Calculated properties

Formula & Space group & Case & Theory & Remark & Isotropic ⁷³Ge hyperfine coupling a [MHz] & Axial ⁷³Ge hyperfine coupling b (A∥ = a + 2b) [MHz] \\
\hline
zinc blende Si$_{0.5}$Ge$_{0.5}$ & - & Ga–H defect pair ($\mathrm{Ga_{Si}}$–$\mathrm{H_{i}}$), an ordered alloy, charge -1, spin 1/2, about Cs symmetry, nucleus: Ge with 4 Si at 2.39 to 2.40 Å, 5.8 Å from the atom with the most spin, mean of 2 alike & DD-PBE0 on HSE06 geometries & this charge is never the stable one; probably depends on the cell's size; the isotropic part lacks core polarization & -18.0 & -0.22 \\
diamond-cubic Ge & Fd-3m & Ga on Ge's site next to N on Ge's site, at the measured lattice, charge -1, spin 1/2, about C3v symmetry, nucleus: Ge with 4 Ge at 2.45 to 2.46 Å, 8.27 Å from the atom with the most spin, mean of 6 alike & PBEsol on HSE06 geometries & the cell is far too small for this state; sensitive to the k-mesh; the isotropic part lacks core polarization & -13.0 & -0.23 \\